NiRh₂Cu [I4̄m2] by r²SCAN => mean atomic volume 12.4 A^3/atom
Pd₈TeSe₂ [C2/m] by r²SCAN => density of states at the Fermi level with spin-orbit coupling 0.54 per eV per atom
C₁₇H₁₁Cl₂N₃O [P1̄] by HSE06 => calculated VBM–CBM gap 3.11 eV
RbLiU2Se4 [Cmcm] by r2SCAN+rVV10 => heat of formation -1.58 eV/atom